Within HISS, the (100) surface of Cd3Hg2S4Te in Imm2 (8.5 Å film) is found to have a theoretical band gap of 1.89 eV.
Within HSE12s, the (100) surface of Ti3CN2 in P4/nmm (9.0 Å film) is found to have a theoretical band gap of 0.00 eV.
Within GGA-PBEsol, the (100) surface of CoPdP in P4/nmm (8.9 Å film) is found to have a theoretical band gap of 0.00 eV.
Within HSE06 hybrid DFT, the (010) surface of BaNiF4 in Cmc21 (21.6 Å film) is found to have a theoretical band gap of 5.39 eV.